Mg diffusion along the Σ17 (410)[001] symmetric tilt grain boundary in fcc Cu
functional: RPBE
remark: the same calculation in r2SCAN missed its lab check; may depend on the cell's width
Mg interstitial(cy) migration barrier along [001]: 0.95 eV
Mg interstitial(cy) migration barrier along [1-40]: 1.79 eV